Simulation summary

When Hf₃C₂S in P6₃/mmc, hexagonal is calculated with r²SCAN, the D(EF) is 0.15 per eV per atom.

When Cs₂CaCrI₆ in C2/m, monoclinic is calculated with r2SCAN+U+rVV10, the unsigned on-site spin magnetic moment (Cr, w/ SOC) is 3.76 Bohr magnetons.

We ran r2SCAN+rVV10 on Y₆OsCl₁₀ in P-1, triclinic and found that its average atomic basin volume of yttrium from Bader analysis is 15.8 Å³, its average atomic basin volume of osmium from Bader analysis is 36.3 Å³ and its average atomic basin volume of chlorine from Bader analysis is 32.8 Å³.

When Rb₂KHoF₆ in P2₁/c, monoclinic is calculated with r2SCAN shifted to the HSE06 gap (remark: 4f levels left out), the direct absorption edge (α = 1 μm⁻¹) is 8.74 eV, the calculated onset energy in excess of the band gap Eg is 0.11 eV, the direct absorption edge (α = 10 μm⁻¹) is 9.55 eV, the direct absorption coefficient at 589 nm is 0.00 per μm and the limiting efficiency of a 0.5-micrometre-thick solar cell based on the direct absorption spectrum is 0.0 %.